Crystal; Symmetry; Case; Functional; Cu displacement from the ideal lattice site [angstrom]
MgO; Fm-3m; Cu on Mg's site, charge -1; r2SCAN; 0.00
4H-carborundum; -; point defect Cu_Si, polytype 4H, site Si(h), charge state 0, 3 unpaired e⁻; r2SCAN; 0.01